When the band of the bend of OH bonded to Si (mixed with the Si-O stretch of OH bonded to Si; motion of the slab's own bonds; the lower in wavenumber of 2 such; 4 modes per cell) at the reacting site before the step O-MoOCl3* + NH3 → O-MoOCl2(NH2)* + HCl (earlier: MoOCl4 binds at O-H and loses Cl as HCl) on OH-terminated α-cristobalite SiO₂(101) with 4.9 single Si-OH groups per nm² (simulation cell of 1.6 nm²) is calculated with r2SCAN+rVV10, the relative contribution of the named vibration to the band is 61 %.